First-principles data

crystal & system & method & remark & formation energy in charge state +1 [eV] \\
\hline
one F atom replacing one O atom in a-InGaZnO$_4$ cooled at a rate of 3 K ps⁻¹ & parent site O, CN = 4: Zn 1.97 Å, In 2.10 Å, In 2.27 Å, In 2.45 Å, Fermi level: CBM, references: ½F$_2$, ½O$_2$ & HSE06 & a learned potential made the glass; not checked against measurements; one site in one model & -1.29 \\